MEAM (force field) gives L12 FePd3 (Pm-3m) (at 7.5 GPa) an average volume per atom of 14 Å³/atom.
rev-vdW-DF2 gives AtBr₃ (Cmc2₁) an average volume per atom of 36 Å³/atom.
GAM predicts that Ti3MgC (Pm-3m) (on the lattice of Ti3AlC) (remark: without LO-TO splitting) has a top zone-centre optical mode of 657 cm-1.
PBEsol gives PtCu3 (Pm-3m) (+2.4% biaxial strain in the (001) plane) a lowest q = 0 optical phonon frequency ν_opt (minus sign if imaginary) of 129.1 cm-1.
HSE06 gives Hf₃C₂F (P-3m1) a calculated energy band gap of 0.0 eV.
HSE06 gives Cd3Mn3Se4Te2 (P3m1) (remark: not the ground state) a maximum atom-resolved spin moment of 4.599 Bohr magnetons.
MN15-L predicts that AlGaBAs₃ (Imm2) has a CBM effective mass of 0.35 m₀.
r2SCAN gives GaTi₂Ge₃ (Amm2) (+1.6% isotropic strain within the (001) plane) an average volume per atom of 16 Å³/atom.
r2SCAN gives ordered Al₀.₂₅Ga₀.₇₅S (C2) a hole conductivity effective mass (directional harmonic mean) of 0.669 m₀.
PBEsol predicts that Ag₂SiS₃ (P2₁/c) has an average volume per atom of 21 Å³/atom.
PBEsol predicts that In₂GeS (R-3m) (remark: without LO-TO splitting) has a top zone-centre optical mode of 164 cm-1.
HSE06 gives Li₆PO₅I (F-43m) a calculated direct band gap of 6.950 eV.
r2SCAN predicts that Mg2ScPd (F-43m) has an electron-phonon coupling parameter of 0.378 and an electronic mean free path at T = 300 K of 4.904 nm.
PET-MAD-S 1.6 (machine-learned potential) predicts that GaZn₂AuSr (Imm2) has a heat of formation of -0.5 eV per atom.
HSE06 gives ZnPdCa₂P₂ (P-6m2) a calculated energy band gap of 0.0 eV.
HSE06 predicts that Cu₅Sc (F-43m) has a heat of formation of -0.2 eV per atom.
optB88-vdW gives ScLiSe2 (R3m) a c44 of -2.85 GPa.
PBEsol gives Zn3InGaSe6 (R3m) a c44 of 16.04 GPa, a VRH Poisson's ratio of 0.337, a polycrystalline longitudinal elastic wave velocity vl of 3.852 km s⁻¹, a S-wave velocity of the polycrystalline material of 1.911 km s⁻¹ and a θD^el of 222.9 K.
HSE06+BSE gives CaBa₂F₆ (Immm) a binding energy Eb of the lowest-energy direct exciton of 1.250 eV, a spectral position of the lowest-energy bright exciton of 7.477 eV and a RI at 589 nm (incl. excitons) of 1.589.
SevenNet-0 (machine-learned potential) gives BaBi2S2O4 (C2) a K0 of 49 GPa.
PBEsol predicts that AgZn5 (P-62m) has an average DOS within approximately ±0.2 eV of the Fermi level of 0.157 states/eV per atom, a Voigt–Reuss–Hill shear modulus of 52.52 GPa, a Hill-averaged Young's modulus of 134.7 GPa, a c11 of 166.9 GPa, a c12 of 59.84 GPa and a c13 of 79.72 GPa.
PBEsol predicts that Sc₆AsP₂Se₃ (C2/m) has an average DOS within approximately ±0.4 eV of the Fermi level of 0.386 states/eV per atom, a Voigt–Reuss–Hill shear modulus of 61.99 GPa, a Hill-averaged Young's modulus of 153.5 GPa, a highest Gamma-point phonon wavenumber of the calculated cell of 312.9 cm-1, a mixing energy relative to Sc₂AsSe and Sc₂PSe in the P4/mmm structure of -1.187 meV per atom and a VRH Poisson's ratio of 0.238.
PBEsol gives ZnAgPd₂ (P4/mmm) (in the unit cell of Au₂AgZn) an average DOS within approximately ±0.2 eV of the Fermi level of 0.263 states/eV per atom, a direction-averaged ωp of 6.239 eV, an unscreened plasma energy in the basal plane of 6.169 eV, a Drude plasma energy ħω_p along the c axis of 6.377 eV, a product of resistivity and electron mean free path, averaged over directions of 12.14 10⁻¹⁶ Ω m² and a bulk resistivity × MFP, basal plane of 12.48 10⁻¹⁶ Ω m².
vdW-DF-C09 predicts that CuAlS2 (P63/mmc) (+2.4% uniaxial strain along [11-20], other dimensions held) has a strain-induced change in total energy of 3.794 meV per atom and a uniaxial tensile stress (negative in compression) of 2.658 GPa.
PBEsol gives CdPb2S3 (Immm) an average volume per atom of 24 Å³/atom.
rev-vdW-DF2 gives 1T-hafnium diselenide (applied [1-100]–[11-20] shear of +1.8%) a strain-induced change in total energy of 1.202 meV per atom and a shear stress of 0.854 GPa.
rMS-RPBEl gives AlPt₃Hf₂ (R-3m) a heat of formation of -1.0 eV per atom.
WC gives Sn₂Pb₃Se₂Te₃ (R3m) (remark: doubtful: the gap is so narrow that the bands may be inverted) a hole conductivity effective mass (directional harmonic mean) of 0.076 m₀.
optB86b-vdW gives Ir₂ZrCa (P4/mmm) (-4.5% isotropic strain within the (001) plane) (remark: doubtful) an average DOS within approximately ±0.2 eV of the Fermi level of 0.370 states/eV per atom and a mean carrier speed at the Fermi energy of 7.132 10⁵ m/s.
r2SCAN gives GaPt₃ (Pm-3m) (in the unit cell of Pt₃Pb) (remark: without LO-TO splitting) a top zone-centre optical mode of 127 cm-1.
r2SCAN predicts that Mg2Cd4S3Se3 (P3m1) (at 4.5 GPa) (remark: without LO-TO splitting) has a top zone-centre optical mode of 400 cm-1.
RS-DDH+SOC predicts that Ruddlesden-Popper ZrBa₂O₄ (I4/mmm) has a calculated direct band gap of 5.443 eV.